Q: What does PBEsol ΔSCF on r²SCAN+rVV10 geometries give for an O atom (in H2O; bonded to 2 H, and to Ga of the surface; donating an H bond to O) of reacted H2O2 (split into H2O (on Ga) and O (on As and Ga)) on clean (110)-oriented GaAs surface (coverage = 0.74/nm2) (remark: not checked against measurements; other products may be lower)?
A: The shift in oxygen 1s binding energy from that of oxygen bonded to hydrogen and oxygen in H2O2 vapor is -2.56 eV.

Q: What does PBEsol ΔSCF on r²SCAN geometries give for a complex of a Ca dopant on a Hf site and a Zr dopant on a Hf site in m-hafnia (charge -2, atom: O with 1 Zr at 1.96 Å, 1 Hf at 2.05 Å and 1 Ca at 2.21 Å, 2.0 Å from the defect) (remark: such values missed their lab check)?
A: The O 1s core-level shift relative to the same site in the perfect crystal is -0.96 eV and the O 1s binding energy minus its site-averaged value in the defect-free lattice is -1.20 eV.

Task: estimate the r²SCAN ΔSCF result for an O atom (neighbours Ga at 1.84 Å (which has 4 O), Ga at 1.89 Å (5 O), Zn at 2.02 Å (5 O)) in a-Ga-Zn-O (cation ratio Ga:Zn = 5:1) (undefected host, quenched structure no. 8) (remark: not checked against measurements; a learned potential made the glass).
Answer: O 1s core-level shift (CLS) from the mean O binding energy in the pristine film -0.14 eV

Q: What does LAK ΔSCF on r²SCAN geometries give for an O atom (neighbours In at 2.13 Å (which has 5 O), In at 2.16 Å (5 O), In at 2.20 Å (6 O), In at 2.42 Å (6 O); 3.38 Å from the defect) at an O vacancy holding two H (charge 0; as two H on metals; the missing O was bonded to 2 In and 1 Zn; nearest metals Zn at 2.0 Å, In at 2.2 Å, In at 2.5 Å, Zn at 2.7 Å and In at 3.5 Å) in a-In-Zn-O (cation ratio In:Zn = 5:1) (remark: not checked against measurements; a learned potential made the glass; includes a lasting rearrangement of the glass)?
A: The O 1s core-level shift (CLS) from the mean O binding energy in the pristine film is -0.10 eV.